crystal	space group	case	method	remark	Fermi contact term for ⁶¹Ni [MHz]
zinc-blende Si₀.₅Ge₀.₅	F-43m	Ni-on-Si substitution (Ni_Si), an ordered alloy, charge +1, spin 1/2, about C3v symmetry, nucleus: Ni with 4 Ge at 2.31 to 2.35 Å, part of the defect and with the most spin	r²SCAN on HSE06 geometries	transition-metal guests' couplings missed their lab check; sensitive to the k-mesh; much of the isotropic part may be the PAW potential's error; rough, as it's sensitive to the k-mesh; the orbital term is left out, and may be large	16.0